First-principles data

Crystal, Symmetry, Case, Method, Remark, Result
a-GaZnO (Ga:Zn = 5:1), -, "O atom (neighbours Ga at 1.81 Å (which has 4 O), Ga at 1.83 Å (5 O), Zn at 2.12 Å (5 O); 2.91 Å from the defect) at an O vacancy holding one H (charge +1; as H on metal; the missing O was bonded to 3 Ga; nearest metals Ga at 1.7 Å, Ga at 2.7 Å, Ga at 2.8 Å, Ga at 3.1 Å and Ga at 3.4 Å)", HSE06 ΔSCF on r2SCAN geometries, "not checked against measurements; a learned potential made the glass; without the cell's charged background, about 0.2 eV higher per unit of positive charge", O 1s core-level binding energy shift relative to the O average in the defect-free film -0.45 eV
amorphous oxide with a metal composition of In:Ga:Zn = 1:3:6, -, "O atom (neighbours Ga at 1.83 Å (which has 4 O), Ga at 1.84 Å (4 O), Zn at 1.99 Å (4 O)), defect-free, quenched sample 7", r2SCAN ΔSCF, not checked against measurements; a learned potential made the glass, O 1s core-level binding energy shift relative to the O average in the defect-free film 0.13 eV
HfO2 on SiO2/Si(110), -, O atom (bonded to 3 Hf at 2.01 to 2.07 Å; 2.4 Å from the defect's centre; 1.2 Å into the amorphous HfO2 from the SiO2/HfO2 interface nearest the channel's lower face) at interstitial H (charge -1; 0.3 Å into the amorphous HfO2 from the SiO2/HfO2 interface nearest the channel's lower face) in a stack, r2SCAN ΔSCF on HSE06 geometries, atoms' shifts narrowly missed their lab check; one small model of the interface; includes this model's interface dipole, "O 1s XPS peak shift on the binding-energy scale, measured from the mean position inside the defect-free amorphous SiO2 covering the top of the channel -1.98 eV"
monoclinic HfO2, P21/c, "Mg on Hf's site next to Nb on Hf's site, charge -1, atom: O with 1 Nb at 1.87 Å, 1 Hf at 2.08 Å and 1 Mg at 2.27 Å, 1.9 Å from the defect", PBEsol ΔSCF on r2SCAN geometries, such values missed their lab check, O 1s binding energy shift with respect to the corresponding site in the pristine bulk -0.10 eV; ΔE_B(O 1s) relative to the perfect-crystal O site average -0.33 eV
a-InGaO (In:Ga = 1:5), -, "O atom (of a hydroxyl; neighbours Ga at 1.98 Å (which has 6 O), In at 2.23 Å (7 O); H at 0.964 Å; 0.96 Å from the defect) at interstitial H (charge -1; as a hydroxyl; nearest metals Ga at 2.6 Å, In at 2.7 Å, Ga at 2.8 Å, Ga at 3.1 Å and Ga at 3.2 Å)", HSE06 ΔSCF on r2SCAN geometries, "a learned potential made the glass; metals trap two of the electrons, and in HSE06 such forms are almost never as stable as charge +1; includes a lasting rearrangement of the glass; without the cell's charged background, about 0.2 eV higher per unit of positive charge", O 1s core-level binding energy shift relative to the O average in the defect-free film 0.65 eV
a-InGaO (In:Ga = 2:1), -, "O atom (neighbours In at 2.15 Å (which has 5 O), In at 2.21 Å (5 O), In at 2.22 Å (5 O), In at 2.38 Å (6 O); 2.33 Å from the defect) at an O vacancy (charge 0; the missing O was bonded to 2 In and 1 Ga; nearest metals Ga at 1.6 Å, In at 2.0 Å, In at 2.6 Å, In at 3.1 Å and In at 3.4 Å)", HSE06 ΔSCF on r2SCAN geometries, not checked against measurements; a learned potential made the glass, O 1s core-level binding energy shift relative to the O average in the defect-free film 0.23 eV
a-HfO2 on monolayer WSe2, -, O atom (bonded to 3 Hf at 2.03 to 2.24 Å; 2.1 Å from the defect's centre; 1.3 Å into the amorphous HfO2 from the interface) at an O vacancy (charge 0; 1.5 Å into the amorphous HfO2 from the interface) in a stack, r2SCAN ΔSCF on HSE06+D3(BJ) geometries, atoms' shifts narrowly missed their lab check; one small model of the interface, O 1s BE shift vs. the same atom without the defect 0.53 eV
clean (111) surface of palladium, -, "O atom (bonded to 3 Pd of the surface) of reacted O3 (split into O2 (on Pd) and O (on Pd)), coverage 0.95 per nm²", r2SCAN ΔSCF on r2SCAN+rVV10 geometries, not checked against measurements; other products may be lower, "O 1s XPS BE shift (ref. O bonded to O in O3 gas, adsorbate-free surface WF added) -7.06 eV; initial-state contribution to the O 1s core-level shift relative to O bonded to O in gas-phase O3 (work function of the adsorbate-free surface added) -1.35 eV; final-state term of the O 1s CLS (ref. O bound to O in gas-phase O3, adsorbate-free surface WF added) -5.71 eV"
amorphous oxide with a metal composition of In:Ga:Zn = 3:2:1, -, "O atom (neighbours Zn at 1.99 Å (which has 4 O), In at 2.07 Å (6 O), In at 2.11 Å (6 O), In at 2.61 Å (5 O); 2.44 Å from the defect) at interstitial H (charge -1; as H on metal; nearest metals In at 1.8 Å, In at 1.9 Å, Zn at 3.0 Å, In at 3.2 Å and Ga at 3.2 Å)", HSE06 ΔSCF on r2SCAN geometries, "not checked against measurements; a learned potential made the glass; usually not the lowest form at this charge; includes a lasting rearrangement of the glass; without the cell's charged background, about 0.2 eV higher per unit of positive charge", O 1s core-level binding energy shift relative to the O average in the defect-free film -0.20 eV
amorphous SiO2 capped with amorphous Al2O3, -, O atom (bonded to 1 H at 1.00 Å and 2 Al at 1.85 to 1.92 Å; bonded to the added H; 2.6 Å into the amorphous Al2O3 from the interface) at an O vacancy with added 2 H (charge +2; 1.8 Å into the amorphous Al2O3 from the interface) in a stack, PBEsol ΔSCF on HSE06 geometries, atoms' shifts narrowly missed their lab check; one small model of the interface; includes a wider rearrangement of the stack, "O 1s BE shift (reference: mean peak position inside the amorphous Al2O3, defect absent) 2.02 eV; initial-state component of the O 1s binding-energy shift, referenced to the average peak position inside the pristine a-Al2O3 1.88 eV; core-hole relaxation contribution to the O 1s chemical shift vs. the defect-free a-Al2O3 interior average 0.14 eV"
clean (111) surface of iridium, -, "O atom (bonded to C; one of 3 alike) of intact adsorbed Co(CO)3(NO), coverage 0.98 per nm²", r2SCAN ΔSCF on r2SCAN+rVV10 geometries, "not checked against measurements; at best metastable, as a reacted form is lower", "O 1s binding energy shift relative to O bonded to C in gas-phase Co(CO)3(NO) (work function of the adsorbate-free surface added) -3.24 eV; O 1s BE shift, initial-state part (adsorbate-free surface WF added, reference: O bonded to C in gas-phase Co(CO)3(NO)) -0.40 eV; O 1s BE shift due to final-state effects, referenced to O bound to C in Co(CO)3(NO) vapor (WF of the adsorbate-free surface added to the BE) -2.84 eV"
amorphous SiO2 between Mo(110) electrodes with 1.8 more O per nm², -, "O atom (bonded to 1 B at 1.39 Å, 1 Si at 1.64 Å and 1 Mo at 2.38 Å; bonded to the added B; 2.3 Å into the amorphous SiO2 from the electrode's outer plane) at interstitial B (1.7 Å into the amorphous SiO2 from the electrode's outer plane) in a stack", PBEsol ΔSCF on r2SCAN geometries, "atoms' shifts narrowly missed their lab check; one small model of the interface; the stack has a lower, rebuilt form; includes a wider rearrangement of the stack; the shift's zero is unsure by a few tenths of an eV", O 1s binding energy shift with respect to the average in defect-free amorphous SiO2 at 3–5.5 Å from the metal 0.11 eV; initial-state contribution to the O 1s core-level shift relative to the average line 3 to 5.5 Å from the metal in defect-free amorphous SiO2 0.97 eV; O 1s final-state shift relative to the mean line of defect-free amorphous SiO2 between 3 and 5.5 Å from the metal -0.86 eV
amorphous In2O3, -, "O atom (neighbours In at 2.04 Å (which has 4 O), In at 2.07 Å (5 O), In at 2.13 Å (5 O); 2.83 Å from the defect) at an O vacancy (charge +2; the missing O was bonded to 3 In; nearest metals In at 2.3 Å, In at 2.4 Å, In at 3.3 Å, In at 3.4 Å and In at 4.0 Å)", LAK ΔSCF on r2SCAN geometries, "not checked against measurements; a learned potential made the glass; includes a lasting rearrangement of the glass; without the cell's charged background, about 0.2 eV higher per unit of positive charge", O 1s core-level binding energy shift relative to the O average in the defect-free film 0.58 eV
a-HfO2 on monolayer MoS2, -, O atom (bonded to 3 Hf at 2.12 to 2.29 Å; 0.0 Å from the defect's centre; 2.0 Å into the amorphous HfO2 from the interface) at an O dangling bond (backed by three Hf) (charge 0; spin moment 1 μB; 2.0 Å into the amorphous HfO2 from the interface) in a stack, HSE06 ΔSCF on HSE06+D3(BJ) geometries, atoms' shifts narrowly missed their lab check; one small model of the interface; the mean of any spin-split line; the carrier is trapped on other atoms nearby, "O 1s BE shift (reference: mean peak position inside the amorphous HfO2, defect absent) -0.42 eV"
amorphous InGaZnO4 capped with amorphous Al2O3, -, O atom (bonded to 1 H at 0.99 Å and 2 Al at 1.77 to 1.99 Å; bonded to the added H; 4.1 Å into the amorphous Al2O3 from the interface) at an O vacancy with added H (charge +3; 3.4 Å into the amorphous Al2O3 from the interface) in a stack, PBEsol ΔSCF on HSE06 geometries, atoms' shifts narrowly missed their lab check; one small model of the interface; includes a wider rearrangement of the stack; atoms move off their sites; the passivant doesn't stay bonded at the defect, "O 1s BE shift vs. the same atom without the defect 1.59 eV; O 1s chemical shift due to initial-state effects, relative to the same atom in the defect-free system 1.22 eV; contribution of final-state screening to the oxygen 1s XPS shift compared with the same atom without the defect 0.37 eV"
a-InGaO (In:Ga = 1:2), -, "O atom (of a hydroxyl; neighbours Ga at 1.90 Å (which has 3 O), Ga at 1.94 Å (5 O); H at 0.973 Å; 0.97 Å from the defect) at interstitial H (charge -1; as a hydroxyl; nearest metals Ga at 2.5 Å, Ga at 2.6 Å, In at 2.8 Å, In at 3.0 Å and In at 3.1 Å)", r2SCAN ΔSCF, "a learned potential made the glass; metals trap two of the electrons, and in HSE06 such forms are almost never as stable as charge +1; includes a lasting rearrangement of the glass; without the cell's charged background, about 0.2 eV higher per unit of positive charge", O 1s core-level binding energy shift relative to the O average in the defect-free film 1.18 eV
amorphous oxide with a metal composition of In:Ga:Zn = 5:1:6, -, "O atom (of a hydroxyl; neighbours In at 2.14 Å (which has 5 O), In at 2.18 Å (6 O), In at 2.59 Å (6 O); H at 1.003 Å; 1.0 Å from the defect) at interstitial H (charge -1; as a hydroxyl; nearest metals In at 2.6 Å, In at 2.6 Å, In at 2.6 Å, Ga at 2.7 Å and Zn at 2.9 Å)", LAK ΔSCF on r2SCAN geometries, "a learned potential made the glass; it may ionize in a larger cell; metals trap two of the electrons, and in HSE06 such forms are almost never as stable as charge +1; includes a lasting rearrangement of the glass; without the cell's charged background, about 0.2 eV higher per unit of positive charge", O 1s core-level binding energy shift relative to the O average in the defect-free film 1.34 eV
magnesium monoxide, "Fm-3m, No. 225", "Ti_Mg-N_O pair, charge +1, atom: O with 1 Ti at 2.04 Å and 5 Mg at 2.12 to 2.20 Å, 2.0 Å from the defect", r2SCAN ΔSCF, such values missed their lab check, O 1s XPS chemical shift relative to the defect-free host 0.77 eV; initial-state O 1s binding-energy shift with respect to the pristine crystal 1.15 eV; final-state relaxation contribution to the O 1s BE shift from the perfect-lattice value -0.38 eV
amorphous In-Zn oxide (In:Zn = 1:1), -, "O atom (of a hydroxyl; neighbours Zn at 2.13 Å (which has 4 O), In at 2.24 Å (6 O), In at 2.40 Å (5 O); H at 0.990 Å; 0.99 Å from the defect) at interstitial H (charge +1; as a hydroxyl; nearest metals Zn at 2.2 Å, In at 2.6 Å, In at 2.7 Å, In at 2.7 Å and In at 2.9 Å)", HSE06 ΔSCF on r2SCAN geometries, "a learned potential made the glass; without the cell's charged background, about 0.2 eV higher per unit of positive charge", O 1s core-level binding energy shift relative to the O average in the defect-free film 1.27 eV
a-InZnO (In:Zn = 1:2), -, "O atom (neighbours Zn at 1.99 Å (which has 3 O), Zn at 2.01 Å (4 O), In at 2.14 Å (5 O), In at 2.19 Å (6 O); 3.48 Å from the defect) at an O vacancy (charge +2; the missing O was bonded to 2 In and 1 Zn; nearest metals In at 2.1 Å, Zn at 2.2 Å, In at 2.3 Å, Zn at 2.6 Å and Zn at 3.2 Å)", r2SCAN ΔSCF, "not checked against measurements; a learned potential made the glass; without the cell's charged background, about 0.2 eV higher per unit of positive charge", O 1s core-level binding energy shift relative to the O average in the defect-free film 0.36 eV
amorphous HfO2 and amorphous SiO2 between TiN(001) electrodes with 1.7 more O per nm², -, O atom (bonded to 2 Si at 1.61 to 1.65 Å with an angle of 144°; 2.7 Å from the defect's centre; 4.7 Å into the amorphous SiO2 from the electrode's outer plane) at N on O's site (2.1 Å into the amorphous SiO2 from the electrode's outer plane) in a stack, r2SCAN ΔSCF, "atoms' shifts narrowly missed their lab check; one small model of the interface; the stack has a lower, rebuilt form; the shift's zero is unsure by a few tenths of an eV; includes this model's interface dipole", O 1s binding energy shift with respect to the average in defect-free amorphous HfO2 at 3–5.5 Å from the metal 0.77 eV
monoclinic zirconium(IV) oxide, "P2_1/c, No. 14", "Ta_Zr-Cl_O pair, charge -2, on the O site with 3 Zr at 2.05 to 2.16 Å, atom: O with 3 Zr at 2.04 to 2.34 Å and 1 Ta at 2.18 Å, 2.2 Å from the defect", PBEsol ΔSCF on r2SCAN geometries, such values missed their lab check, O 1s binding energy shift with respect to the corresponding site in the pristine bulk -0.56 eV; ΔE_B(O 1s) relative to the perfect-crystal O site average -0.33 eV
amorphous Hf0.5Zr0.5O2 on amorphous SiO2, -, O atom (bonded to 3 Zr at 2.06 to 2.16 Å; 2.2 Å from the defect's centre; 5.6 Å into the amorphous Hf0.5Zr0.5O2 from the interface) at interstitial H (charge +1; 4.6 Å into the amorphous Hf0.5Zr0.5O2 from the interface) in a stack, PBEsol ΔSCF on HSE06 geometries, atoms' shifts narrowly missed their lab check; one small model of the interface, "O 1s BE shift vs. the same atom without the defect 0.20 eV; O 1s chemical shift due to initial-state effects, relative to the same atom in the defect-free system 0.25 eV; contribution of final-state screening to the oxygen 1s XPS shift compared with the same atom without the defect -0.05 eV"
amorphous oxide with a metal composition of In:Ga:Zn = 5:1:3, -, O atom (of those within 4 Å) whose 1s level changes most at an O vacancy holding one H (charge +1), HSE06 ΔSCF on r2SCAN geometries, "not checked against measurements; a learned potential made the glass; without the cell's charged background, about 0.2 eV higher per unit of positive charge; some sites aren't minima in HSE06; some sites include a lasting rearrangement of the glass", "mean O 1s core-level binding-energy shift over 18 sites (relative to the O mean in the defect-free film) 0.08 eV; lowest of 18 site-resolved oxygen 1s binding-energy shifts, with the oxygen mean in the defect-free film taken as zero -0.75 eV; XPS binding-energy shift of O 1s from the oxygen average in the defect-free film (highest value among 18 sites) 0.60 eV; chemical shift of the O 1s binding energy with respect to its average in the defect-free film, averaged over the 4 O atoms bound to 3 In and 1 Zn 0.06 eV"
amorphous InGaZnO4 capped with amorphous SiO2, -, O atom (bonded to 1 H at 1.04 Å and 2 Ga at 1.84 to 1.98 Å; bonded to the added H; 4.6 Å into the amorphous InGaZnO4 from the interface) at a Ga vacancy with added 3 H (charge 0; 3.0 Å into the amorphous InGaZnO4 from the interface) in a stack, PBEsol ΔSCF on HSE06 geometries, atoms' shifts narrowly missed their lab check; one small model of the interface; includes a wider rearrangement of the stack; an unsure alignment; atoms move off their sites, "O 1s BE shift (reference: mean peak position inside the amorphous InGaZnO4, defect absent) 0.86 eV; initial-state component of the O 1s binding-energy shift, referenced to the average peak position inside the pristine a-InGaZnO4 0.06 eV; core-hole relaxation contribution to the O 1s chemical shift vs. the defect-free a-InGaZnO4 interior average 0.80 eV"
cubic yttrium sesquioxide, -, "O_i-Hf_Y pair, charge +1, on the Y site with 6 O at 2.25 to 2.33 Å, atom: O with 1 O at 1.49 Å, 1 Hf at 2.13 Å and 2 Y at 2.28 to 2.45 Å, part of the defect", PBEsol ΔSCF on r2SCAN geometries, such values missed their lab check, O 1s XPS chemical shift relative to the defect-free host 3.08 eV
α-cristobalite SiO2(101) slab with Si-H coverage of 4.9/nm², -, "O atom (in C5H9O2; bonded to C, and to Si of the surface; accepting an H bond from O) of reacted acetylacetone (enol) (turned into C5H9O2 (with H from the slab, on Si)), coverage 0.61 per nm²", PBEsol ΔSCF on r2SCAN+rVV10 geometries, not checked against measurements; other products may be lower, O 1s XPS chemical shift from O bound to C in gas-phase acetylacetone (Hacac) 0.29 eV
SiO2 film on the Si(001) substrate in model 2, -, O atom (bonded to 2 Si at 1.60 to 1.63 Å with an angle of 137°; 2.6 Å from the defect's centre; 1.5 Å into the amorphous SiO2 from the interface) at interstitial H (charge +1; 0.3 Å into the Si from the interface) in a stack, r2SCAN ΔSCF on HSE06 geometries, atoms' shifts narrowly missed their lab check; one small model of the interface, O 1s BE shift vs. the same atom without the defect 0.88 eV
amorphous In-Ga-Zn oxide (In:Ga:Zn = 1:2:1), -, "O atom (of a hydroxyl; neighbours Ga at 1.89 Å (which has 4 O), Ga at 1.97 Å (5 O); H at 0.984 Å; 0.98 Å from the defect) at interstitial H (charge +1; as a hydroxyl; nearest metals Ga at 2.3 Å, Ga at 2.4 Å, In at 2.8 Å, Ga at 2.9 Å and In at 3.0 Å)", HSE06 ΔSCF on r2SCAN geometries, "a learned potential made the glass; includes a lasting rearrangement of the glass; without the cell's charged background, about 0.2 eV higher per unit of positive charge", O 1s core-level binding energy shift relative to the O average in the defect-free film 2.08 eV
amorphous InGaZnO4, -, "O atom (of a hydroxyl; neighbours In at 2.21 Å (which has 6 O), In at 2.22 Å (6 O), Ga at 2.23 Å (5 O); H at 0.965 Å; 0.96 Å from the defect) at interstitial H (charge +1; as a hydroxyl; nearest metals Ga at 2.6 Å, In at 2.7 Å, In at 2.7 Å, Ga at 3.0 Å and Zn at 3.4 Å)", LAK ΔSCF on r2SCAN geometries, "a learned potential made the glass; includes a lasting rearrangement of the glass; without the cell's charged background, about 0.2 eV higher per unit of positive charge", O 1s core-level binding energy shift relative to the O average in the defect-free film 1.22 eV
beta-Ga2O3, C2/m, "Ti on Ga's site next to a vacancy of Ga, charge -2, on the Ga site with 4 O at 1.84 to 1.87 Å, atom: O with 2 Ga at 1.83 to 1.93 Å and 1 Ti at 1.99 Å, 1.8 Å from the defect", HSE06 ΔSCF on r2SCAN geometries, such values missed their lab check, O 1s binding energy shift with respect to the corresponding site in the pristine bulk -1.23 eV; ΔE_B(O 1s) relative to the perfect-crystal O site average -1.10 eV
a-GaZnO (Ga:Zn = 2:1), -, "O atom (neighbours Ga at 1.85 Å (which has 4 O), Ga at 1.87 Å (5 O), Zn at 1.98 Å (4 O); 3.85 Å from the defect) at interstitial H (charge -1; as H on metal; nearest metals Ga at 1.6 Å, Ga at 2.0 Å, Ga at 2.5 Å, Ga at 3.1 Å and Zn at 3.4 Å)", LAK ΔSCF on r2SCAN geometries, "not checked against measurements; a learned potential made the glass; usually not the lowest form at this charge; without the cell's charged background, about 0.2 eV higher per unit of positive charge", O 1s core-level binding energy shift relative to the O average in the defect-free film -0.36 eV